DFT results

formula  symmetry  theory  result
stannite SnZnAg2S4  -  PBEsol  formation energy -0.4 eV/atom
Y3Li4Ge4  Immm  PBEsol  lowest optical phonon at the zone centre (negative if imaginary) 72.59 cm⁻¹
rhombohedral GaMgSbS  No. 160  r2SCAN  mean electron effective mass 0.29 m_e
monoclinic WTi2Se6  No. 12  rev-vdW-DF2  formation energy -0.8 eV/atom